Computed values

Cu2Sb-type MnAlGe in P4/nmm, (001) surface, sites: 1 by RPA, on RPBE's structures → E_ads(H) from the RPA -0.17 eV